First-principles data

AcPb3 intermetallic [Cmcm] by r2SCAN -> B0 46 GPa
Li5Zn2Ni3In5O15 [C2] by r2SCAN -> B0 141 GPa